crystal; symmetry; system; functional; result
C2Si; P3m1; Ga substituting for C (site 4 of 4), 6.25% Ga; r²SCAN; "lattice constant a 2.959 Å; lattice constant c 7.446 Å; mean distance from the doped site to its nearest neighbour 1.856 Å; change in volume per atom 5.822 %"
(001) magnesium fluoride surface; Pa-3; film thickness 10.0 Å; r²SCAN+D4; electron affinity 2.4 eV